Ni$_6$Sr$_{18}$O$_{29}$ (Pmmm, #47); DFT-r2SCAN; E$_{form}$: -2.40 eV per atom
SnCoNiCuS$_4$ (P4/nmm, #129); r2SCAN+rVV10; E$_{form}$: -0.29 eV per atom
Cu$_3$Si$_4$O$_{12}$H$_2$ (P$\bar{1}$, #2); r2SCAN+U+rVV10; E$_{form}$: -2.14 eV per atom
In$_2$CdPt (Cmcm, #63); DFT-r2SCAN; E$_{form}$: -0.38 eV per atom
Si$_2$CO$_6$ (P2$_1$/c, #14); r2SCAN+rVV10; E$_{form}$: -2.47 eV per atom
Cu3Ni2Re2O12 (Pn-3); r2SCAN+U; E$_{form}$: -1.35 eV per atom
RuZrF$_8$ (P$\bar{1}$, #2), no spin; r2SCAN+rVV10; E$_{form}$: -2.91 eV per atom
GaTiN2 (P3m1); DFT-r2SCAN; E$_{form}$: -1.25 eV per atom
VSrO$_3$F (P$\bar{6}$2c, #190); DFT-r2SCAN; E$_{form}$: -3.17 eV per atom
Ag$_2$SeO$_3$ (P2$_1$/c, #14), no spin; r2SCAN+rVV10; E$_{form}$: -0.57 eV per atom [lab value: Ag2SeO3 (P21/c): formation enthalpy -87.3 kcal/mol (298 K)]
RuHfCu$_2$S$_5$ (Pmn2$_1$, #31); r2SCAN+rVV10; E$_{form}$: -0.86 eV per atom
TiGaSc$_2$O$_6$ (Pna2$_1$, #33); r2SCAN+U; E$_{form}$: -3.27 eV per atom
TaCa$_2$N$_3$ (Cmc2$_1$, #36), no spin; DFT-r2SCAN; E$_{form}$: -1.48 eV per atom
In3Ge2 (P21/m); DFT-r2SCAN; E$_{form}$: 0.02 eV per atom
NiSr$_4$O$_5$ (C2/m, #12); r2SCAN+U; E$_{form}$: -2.65 eV per atom
Ag$_2$CuHf (Fm$\bar{3}$m, #225); DFT-r2SCAN; E$_{form}$: 0.12 eV per atom
Sr4SnO5 (P21/m); DFT-r2SCAN; E$_{form}$: -2.66 eV per atom
MnCu$_3$NaTeO$_6$ (C2, #5); r2SCAN+U; E$_{form}$: -1.27 eV per atom
Ta$_2$Hf$_2$MgC$_2$ (P6$_3$/mmc, #194); DFT-r2SCAN; E$_{form}$: -0.58 eV per atom
HoNiPb₅ (No. 63); DFT-r2SCAN; E$_{form}$: -0.14 eV per atom
Sr2Lu2O5 (Pbam), no spin; DFT-r2SCAN; E$_{form}$: -3.44 eV per atom
CoMn$_4$SiB$_2$ (Amm2, #38); DFT-r2SCAN; E$_{form}$: -0.31 eV per atom
PmP$_2$O$_6$Br (P2$_1$, #4); r2SCAN+rVV10; E$_{form}$: -2.62 eV per atom
SnO$_2$ (I4/m, #87); DFT-r2SCAN; E$_{form}$: -1.76 eV per atom [lab value: SnO2 (tetragonal, P42/mnm): formation enthalpy -2.006 eV/atom (298 K)]